When one Mo atom adsorbed on the Ag(111) slab with an applied equibiaxial tensile strain of 3% is calculated with r²SCAN+rVV10, the distance to the nearest Ag atom (at the easiest hop's saddle) is 2.76 Å, the height above the clean surface's outermost atom (at the easiest hop's saddle) is 2.16 Å, the Bader charge (at the easiest hop's saddle) is 0.35 e and the magnitude of its Hirshfeld spin moment (at the easiest hop's saddle) is 4.65 μB.